Formula & Symmetry & System & Method & Remark & Ordinary R$_H$ at 295 K (low-field limit, negative if electron-like) [×10⁻¹⁰ m³/C] \\
\hline
rocksalt ZrC & Fm-3m & r²SCAN geometry & r2SCAN + Boltzmann transport with a constant relaxation time & this method missed its lab check on Hall coefficients for a constant mean free path; the mean Hall coefficient's sign depends on the scattering that is assumed & -1.14 \\